We ran r2SCAN on tetragonal Ga5IrMg in P4/mmm, no. 123 and found that its volume-specific absorption cross-section σ_abs/V of a small sphere in H₂O (400–700 nm) is 11 μm²/μm³ and its volume-specific absorption cross-section σ_abs/V of a small sphere in H₂O (700–1350 nm) is 3.6 μm²/μm³.
We ran r2SCAN on monoclinic ScSi2 in C2/m, no. 12 and found that its volume-specific absorption cross-section σ_abs/V of a small sphere in H₂O (400–700 nm) is 14 μm²/μm³ and its volume-specific absorption cross-section σ_abs/V of a small sphere in H₂O (700–1350 nm) is 4.7 μm²/μm³.
When trigonal BiSb2Y3 in P-3m1, no. 164 is calculated with r2SCAN+rVV10, the volume-specific absorption cross-section σ_abs/V of a small sphere in H₂O (400–700 nm) is 12 μm²/μm³ and the volume-specific absorption cross-section σ_abs/V of a small sphere in H₂O (700–1350 nm) is 4.4 μm²/μm³.
When PtAuSb in C2/m is calculated with r2SCAN, the volume-specific absorption cross-section σ_abs/V of a small sphere in H₂O (400–700 nm) is 15 μm²/μm³ and the volume-specific absorption cross-section σ_abs/V of a small sphere in H₂O (700–1350 nm) is 3.4 μm²/μm³.
When rhombohedral Ag2AuCa4Zn in R-3m, no. 166 is calculated with r2SCAN, the volume-specific absorption cross-section σ_abs/V of a small sphere in H₂O (400–700 nm) is 41 μm²/μm³ and the volume-specific absorption cross-section σ_abs/V of a small sphere in H₂O (700–1350 nm) is 5.8 μm²/μm³.
When tetragonal CoPdSc2 in P4/mmm, no. 123 is calculated with r2SCAN, the volume-specific absorption cross-section σ_abs/V of a small sphere in H₂O (400–700 nm) is 18 μm²/μm³ and the volume-specific absorption cross-section σ_abs/V of a small sphere in H₂O (700–1350 nm) is 8.1 μm²/μm³.
When Pd5Si in C2/m is calculated with r2SCAN, the volume-specific absorption cross-section σ_abs/V of a small sphere in H₂O (400–700 nm) is 18 μm²/μm³ and the volume-specific absorption cross-section σ_abs/V of a small sphere in H₂O (700–1350 nm) is 4.0 μm²/μm³.
We ran r2SCAN on orthorhombic ordered Sr0.5Ca0.5Pd5 in Pmmm, no. 47 and found that its volume-specific absorption cross-section σ_abs/V of a small sphere in H₂O (400–700 nm) is 20 μm²/μm³ and its volume-specific absorption cross-section σ_abs/V of a small sphere in H₂O (700–1350 nm) is 4.1 μm²/μm³.
We ran r2SCAN on Sc2Pd5Au5 in C2/m and found that its volume-specific absorption cross-section σ_abs/V of a small sphere in H₂O (400–700 nm) is 13 μm²/μm³ and its volume-specific absorption cross-section σ_abs/V of a small sphere in H₂O (700–1350 nm) is 5.4 μm²/μm³.
When Rh2SiSb in Pmc21 is calculated with r2SCAN, the volume-specific absorption cross-section σ_abs/V of a small sphere in H₂O (400–700 nm) is 10 μm²/μm³ and the volume-specific absorption cross-section σ_abs/V of a small sphere in H₂O (700–1350 nm) is 3.7 μm²/μm³.
When orthorhombic Nb2Pd3Ru3 in Pmmm, no. 47 is calculated with r2SCAN, the volume-specific absorption cross-section σ_abs/V of a small sphere in H₂O (400–700 nm) is 7.2 μm²/μm³ and the volume-specific absorption cross-section σ_abs/V of a small sphere in H₂O (700–1350 nm) is 2.7 μm²/μm³.
When Fe2Zn3 in I4/mmm is calculated with r2SCAN, the volume-specific absorption cross-section σ_abs/V of a small sphere in H₂O (400–700 nm) is 18 μm²/μm³ and the volume-specific absorption cross-section σ_abs/V of a small sphere in H₂O (700–1350 nm) is 5.0 μm²/μm³.
When Heusler Au2InTm is calculated with r2SCAN, the volume-specific absorption cross-section σ_abs/V of a small sphere in H₂O (400–700 nm) is 29 μm²/μm³ and the volume-specific absorption cross-section σ_abs/V of a small sphere in H₂O (700–1350 nm) is 2.7 μm²/μm³.
When BaY4Au5 in P4/mmm is calculated with r2SCAN, the volume-specific absorption cross-section σ_abs/V of a small sphere in H₂O (400–700 nm) is 29 μm²/μm³ and the volume-specific absorption cross-section σ_abs/V of a small sphere in H₂O (700–1350 nm) is 7.2 μm²/μm³.
We ran r2SCAN on tetragonal GaLa2Zn7 in P-4m2, no. 115 and found that its volume-specific absorption cross-section σ_abs/V of a small sphere in H₂O (400–700 nm) is 19 μm²/μm³ and its volume-specific absorption cross-section σ_abs/V of a small sphere in H₂O (700–1350 nm) is 5.8 μm²/μm³.
We ran r2SCAN on orthorhombic AgAl4PtSr2 in Amm2, no. 38 and found that its volume-specific absorption cross-section σ_abs/V of a small sphere in H₂O (400–700 nm) is 23 μm²/μm³ and its volume-specific absorption cross-section σ_abs/V of a small sphere in H₂O (700–1350 nm) is 7.0 μm²/μm³.